Ga3AlP4 (space group P-43m), Fe on Ga's site by r²SCAN with HSE06 band edges => number of unpaired electrons per defect of charge 0 5, number of unpaired electrons per defect of charge -1 4, number of unpaired electrons per defect of charge -2 3
SrCaF4 (space group R-3m), interstitial Ca by r²SCAN with HSE06 band edges (remark: further charges may be stable) => number of unpaired electrons per defect of charge +2 0.00, number of unpaired electrons per defect of charge +1 1, number of unpaired electrons per defect of charge 0 2